Cd3HgSSe2Te [Cm] by HSE06 => volume 30 Å³/atom
AsGa2InSb2 [Cm] by r2SCAN (remark: without LO-TO splitting) => highest zone-center phonon 246 cm-1
chalcopyrite AgInSe2 [I-42d], (110) in-plane biaxial strain of +1.5% by PET-OMat-S (machine-learned potential) => lowest optical phonon at the zone centre (negative if imaginary) 29.36 cm⁻¹
AlP [P4_2/mnm], uniaxial ε_[001] = +3%, ε_⊥ = 0 by evGW@r2SCAN => calculated band gap 2.5 eV [experimental value: unstrained AlP (zincblende, F-43m): band gap = 2.42 eV (300 K, indirect)]
C5Si7 [P31m] by PBEsol => static dielectric constant 13
AsI2Mg4P [P2/m] by PBEsol => formation energy -0.8 eV/atom
Nb3Rh [Fm-3m] by r2SCAN (remark: without LO-TO splitting) => highest zone-center phonon 227 cm-1
VNi [P4/mmm] by LDA => elastic Debye temperature 514.7 K
FeCuAl [P4/nmm] by HSE06 => volume 13 Å³/atom
FeNaO6Pb2 [R3] by r2SCAN (remark: without LO-TO splitting) => highest zone-center phonon 610 cm-1
In2Al3N5 [R3m] by evGW0@r2SCAN => calculated smallest direct gap 2.075 eV
BCl [P4_2/nmc], at 1.5 GPa by HSE06+BSE => binding energy of the lowest direct exciton 2.067 eV, energy of the lowest bright exciton 3.352 eV
Cu3Zn5 [Cmmm] by HSE06 => density of states within about 0.2 eV of the Fermi level 0.172 states/eV per atom
GeTe3V [R-3] by r2SCAN+rVV10 => density 5.916 g/cm³, mean distance to the nearest neighbour 2.588 Å, lattice constant a 6.944 Å, lattice constant c 20.42 Å, mean distance from the V site to its 6 nearest neighbours 2.805 Å
InO2Ti4Zn [P-6m2], (10-10) in-plane biaxial strain of +2.4% by HSE06 => density of states within about 0.2 eV of the Fermi level 0.474 states/eV per atom, energy relative to the unstrained cell 13.89 meV/atom, mean in-plane stress, positive in tension 6.555 GPa
Al3As4In2Sb [R3m] by DD-r2SCANH+SOC => calculated smallest direct gap 1.065 eV
Sc2ZrN2 [Immm] by r2SCAN => lattice constant a 3.222 Å, lattice constant b 4.478 Å, lattice constant c 9.833 Å, density 4.896 g/cm³, mean distance to the nearest neighbour 2.216 Å, mean distance from Zr to its 4 nearest neighbours 2.289 Å
GeSi3Zr4 [Pm] by PBEsol => formation energy -1.0 eV/atom
Zr2CuSn [P4/mmm], on the lattice of Ti2CuSn by HSE06 => lowest optical phonon at the zone centre (negative if imaginary) 149.2 cm⁻¹
Hf3Sb2Zr [C2/m] by r2SCAN (remark: doubtful: differences from other cells or methods may come from unequal k-meshes, smearings or other settings) => highest zone-centre vibration of the computed cell 253.3 cm⁻¹
Ag5Sn [C2], -2% biaxial strain in the (100) plane by PBEsol (remark: without LO-TO splitting) => highest zone-center phonon 176 cm-1
BiSbSeTe2 [P2/m] by PET-OMat-S+D3(BJ) (machine-learned potential) => formation energy -0.3 eV/atom
Br5HfIRb2 [I4mm], under +1.5% shear between [110] and [001] by r2SCAN0 => calculated band gap 4.7 eV
Pd5SnSe2 [I4/mmm] by r2SCAN+D3(BJ)-ATM => formation energy -0.4 eV/atom
Al3CoCuNi [Amm2] by SG4 => density of states within about 0.2 eV of the Fermi level 0.487 states/eV per atom
CuPb2S3 [Immm] by r2SCAN => density 6.889 g/cm³, mean distance to the nearest neighbour 2.527 Å, lattice constant a 3.963 Å, lattice constant b 4.653 Å, lattice constant c 15.01 Å, mean distance from the Pb site to its 7 nearest neighbours 3.025 Å
As4O2S3Se [P1] by HISS => calculated band gap 2.0 eV
AlInSb2 [P-4m2] by DD-RSH-CAM => calculated band gap 1.1 eV
Ni3S [Cmcm], (001) in-plane biaxial strain of +1.5% by OFR2 => density of states within about 0.2 eV of the Fermi level 0.965 states/eV per atom
YSeI [Pmmn], -3% biaxial strain in the (001) plane, other dimensions held by optB88-vdW => lowest optical phonon at the zone centre (negative if imaginary) 40.07 cm⁻¹
C6HfSi4Ti [Cm] by HISS => volume 11 Å³/atom
β-BeO by GW (G0W0 from r2SCAN) => median energy of the optical transitions 17.48 eV